Within r2SCAN, MnInCr4Se8 (F-43m) is found to have a Mn 3d contribution to N(E_F) in states per eV per Mn atom of 0.036, an In 5s contribution to N(E_F) in states per eV per In atom of 0.29, an In 5p contribution to N(E_F) in states per eV per In atom of 0.17, a Cr 3d contribution to N(E_F) in states per eV per Cr atom of 0.73 and a Se 4p contribution to N(E_F) in states per eV per Se atom of 0.16.
ordered Sc1.5In0.5N (P63/mmc, hexagonal) was studied in r2SCAN, where its lightness in the CIE L*a*b* color space equals 75, its CIELAB a* equals -1, its yellowness (b*) equals 19 and its C* (CIELAB color) equals 19.
LaGaSn2 intermetallic (P4/mmm, tetragonal) was studied in r2SCAN, where its volume-specific absorption cross-section σ_abs/V of a small sphere in H₂O (400–700 nm) equals 13 μm²/μm³ and its volume-specific absorption cross-section σ_abs/V of a small sphere in H₂O (700–1350 nm) equals 2.7 μm²/μm³.
TiVFe4 intermetallic (F-43m, cubic) was studied in r2SCAN, where its atomic volume equals 13 A^3/atom.
HfK2I2Br4 (I4/mmm, tetragonal) was studied in r2SCAN+rVV10, where its occupied Br 4p band center relative to the valence band maximum equals -1.82 eV.
Sn2La6AsSe3 (C2/m, monoclinic) was studied in r2SCAN+rVV10, where its N(E_F) with SOC equals 0.27 per eV per atom.
AlHgIO6 (P-31c, trigonal) was studied in HSE06, where its calculated E_gap equals 2.6 eV.
Within r2SCAN+rVV10, lanthanum copper iodide (LaCuI) (P-3m1, trigonal) is found to have a N(E_F) with SOC of 0.53 per eV per atom.
Sc4As3Te (Cmmm, orthorhombic) was studied in r2SCAN, where its C44 equals 45.7 GPa, its C55 equals 81.2 GPa and its C66 equals 45.5 GPa.
Within r2SCAN+rVV10, GaH4Br (P1, triclinic) is found to have a ΔH_f of -0.1 eV per atom.
Within r2SCAN, gold copper germanide (Au2CuGe) (P4/mmm, tetragonal) is found to have an imaginary dielectric function ε_2 (interband only) at 3 eV of 15 and an imaginary dielectric function ε_2 (interband only) at 5 eV of 5.8.
Within r2SCAN+SOC, calcium lead fluoride (Ca3PbF2) (Cmcm, orthorhombic) is found to have a valence-band spin splitting of 0.00 meV, a spin-splitting parameter α of the valence band of 0.00 eV Å, a CB spin splitting of 0.00 meV and a spin-splitting strength α in the conduction band of 0.00 eV Å.
Cr2SiO6 (Pnnm, orthorhombic) was studied in r2SCAN+U, where its NN Si–O separation equals 1.73 angstrom and its NN Cr–O separation equals 1.87 angstrom.
SrAu5Al2 intermetallic (Immm, orthorhombic) was studied in r2SCAN, where its bandwidth of hyperbolic dispersion equals 0.00 eV and its average imaginary part of the interband relative permittivity (800–2500 nm) equals 45.
Within r2SCAN+rVV10, BiAs2S4 (P1, triclinic) is found to have a B/G ratio of 1.99, a longitudinal acoustic velocity of 2.92 km s⁻¹, a transverse sound velocity of 1.60 km s⁻¹, a mean sound velocity v_m of 1.78 km s⁻¹, a T_D of 182 K and a minimum lattice thermal conductivity κ_min of 0.40 W/mK.
Within r2SCAN, ZrTiO4 (P21/c) is found to have a ΔH_f of -3.5 eV per atom. When ZrTiO4 (Pbcn) is measured, the formation enthalpy is -2024.1 kJ/mol (298 K).